silver aluminum telluride (AgAlTe2) in I-42d | r2SCAN+rVV10 (remark: without LO-TO splitting) | highest Γ-point phonon frequency: 318 1/cm
AgSe6Br2 in P-1 | hybrid DFT (HSE06) | formation energy from the elements: -0.1 eV per atom
calcium lanthanum antimonide (CaLa2Sb2) in P4/mbm | r2SCAN+rVV10 | width of the photon-energy interval showing hyperbolic behaviour: 0.00 eV | CIELAB chroma C*ab: 5 | lightness L*: 67 | color coordinate a*: 3 | yellowness (b*): -4 | plasma energy (minimum over polarisation directions): 1.28 eV
La-Pd-Al compound LaPd2Al2 in P4/nmm, (103) slab | DFT (r2SCAN) | vacuum work function: 3.8 eV
Na2MgGeTe4 in I-42m | phonons at Γ and the response to a field (r2SCAN+rVV10) | AMSET input static dielectric constant ε0: 15.2 | effective polar-mode energy Epo: 18 meV
zirconium titanium nitride (ZrTi7N8) in Fm-3m | isotropic Eliashberg theory in r2SCAN | isotropic Eliashberg Tc: 13.3 K
mercury zinc telluride (HgZn2Te3) in Cc | r2SCAN+rVV10 | formation energy from the elements: -0.4 eV per atom
Ti2As3Se in P4mm | DFT (r2SCAN) | formation energy from the elements: -0.7 eV per atom
silver zinc gallium oxide (AgZn2GaO4) in I-42m | DFT (r2SCAN) | formation energy from the elements: -1.4 eV per atom
zirconium copper oxide (Zr4CuO2) in Cmcm | DFT (r2SCAN) | modulus of rigidity: 80 GPa | modulus of elasticity: 209 GPa
Ca4AsCl5 in C2/m | r2SCANh | net magnetization: 0.0 μ_B/atom
Er3Au3Sb4 in I-43d, (110) surface | r2SCAN+rVV10 (remark: 4f levels left out) | ionization energy: 4.7 eV
In6Se7 in P21/m, temperature: 600, bands: hse06 | Boltzmann transport at a constant relaxation time (r2SCAN's bands fitted to HSE06's, with spin-orbit coupling) | S (undoped, T = 600 K): -65 μV/K
MgBON in Pca21 | hybrid DFT (HSE06) | calculated band gap: 6.0 eV
holmium iron boride (HoFeB) in P4/nmm | r2SCAN+rVV10 | D_calc: 8.37 g/cm³ | energy above the lowest-energy combination of other phases: 28 meV/atom | density of states at the Fermi energy: 0.55 per eV per atom
CsCl-type RhBe, (310) slab | DFT (PBEsol) | γ_surf: 2.8 J m-2